1. Sc2OsPt in Fm-3m: r2SCAN meta-GGA bulk modulus 170 GPa
2. NiPt8 in I4/mmm: r2SCAN meta-GGA density 20.03 g/cm³, energy above competing phases 1 meV/atom, cohesive energy 5.61 eV/atom, states at Fermi level 1.03 per eV per atom
3. Mg4Mn5Te3O18 in P-1: r²SCAN+U shear modulus 61 GPa, Young's modulus 158 GPa
4. CuPt2S4 in P2/m: HSE06 hybrid DFT net moment 0.00 μB/atom
5. Pt3Tl2 in P63/mmc, (20-21) surface plane: r2SCAN meta-GGA (remark: perhaps lowered by a distortion) surface energy 0.94 J/m2
6. K2Zn3O4 in C2/c: r2SCAN meta-GGA volume 14.5 Å³/atom
7. PtSi64 in R-3m, point defect Mg_i: r2SCAN meta-GGA voltage for one added Mg atom -0.78 V, volume that one added Mg atom takes up 6.8 Å³, change of the cell's net moment with one Mg atom added 0.00 μB
8. K3TaTe4 in Pnma: r²SCAN+rVV10 (remark: no self-trapped carrier was found) hole self-trapping energy 0.00 eV